* BaSr2Pt3Sb3 in R32: r²SCAN average DOS within approximately ±0.4 eV of the Fermi level 0.489 states/eV per atom, largest normal-mode wavenumber at the simulation cell's Brillouin-zone center 194.5 cm⁻¹, mixing enthalpy with respect to P$\bar{6}$m2 BaPtSb and P$\bar{6}$m2 SrPtSb 12.59 meV per atom